Calculated properties

crystal	space group	system	method	result
Ca2RuIr3Ge4	P-4m2, No. 115	iridium-193 Mössbauer spectra	DFT (r2SCAN)	mean isomer shift against Ir metal 0.54 mm/s
Ba5Ga2Sn5	C2/m, No. 12	-	DFT (r2SCAN)	mean Bader basin volume (Ba) 31.0 Å³; mean Bader basin volume (Ga) 26.9 Å³; mean Bader basin volume (Sn) 45.2 Å³
Y8ZnTe4Se3	R-3m, No. 166	-	r²SCAN+rVV10	absorption of a small sphere in water (400 to 700 nm) 22 μm²/μm³; absorption of a small sphere in water (700 to 1350 nm) 13 μm²/μm³
Nb2WMn	P4/mmm, No. 123	-	DFT (r2SCAN)	volume 16.2 Å³ per atom
Sc4Mg5In	C2/m	-	DFT (r2SCAN)	mean Bader charge (Sc) 1.04 e; mean Bader charge (Mg) -0.28 e; mean Bader charge (In) -2.72 e
Bi4O5F2	P-1, No. 2	-	DFT (r2SCAN)	electrons per atom (filled shells, Bi 6s) 1.7; band centre from the valence band top (filled shells, Bi 6s) -8.56 eV; electrons per atom (filled shells, Bi 6p) 1.3; band centre from the valence band top (filled shells, Bi 6p) -3.74 eV; electrons per atom (filled shells, O 2p) 5.0; band centre from the valence band top (filled shells, O 2p) -2.58 eV
W3Mo3Al2	R32	-	DFT (r2SCAN)	field gradient Vzz (W) 14.5 ×10²¹ V/m²; field gradient's asymmetry (W) 0.02; field gradient Vzz (Mo) 6.93 ×10²¹ V/m²; field gradient's asymmetry (Mo) 0.01; quadrupole coupling size (Mo) 3.69 MHz; highest NQR line (Mo) 1.11 MHz
Ba2NiSbO6	Fm-3m	-	r²SCAN+U	log moment slope with log volume 2.58; hydrostatic bulk modulus 105 GPa
Y5PdAu4	P4/mmm, No. 123	-	DFT (r2SCAN)	unscreened plasma energy of free electrons 5.08 eV; least unscreened plasma energy over polarisations 4.35 eV; lowest plasmon 11.17 eV; plasmonic quality −ε1/ε2 at 633 nm 0.92; sunlight absorbed by an opaque piece 37 %; daylight through a 10 nm film 59 %
V3Cr3B4	Amm2, No. 38	-	DFT (r2SCAN)	permittivity at 633 nm (ε1) 3.9; permittivity at 633 nm (ε2) 27
NaCuZrTe2S	C2/m	-	DFT (r2SCAN)	absorption of a small sphere in water (400 to 700 nm) 15 μm²/μm³; absorption of a small sphere in water (700 to 1350 nm) 3.1 μm²/μm³
Ho3Tl5	Cmcm	-	DFT (r2SCAN)	resistivity times mean free path along worst axis 24.6 ×10⁻¹⁶ Ω m²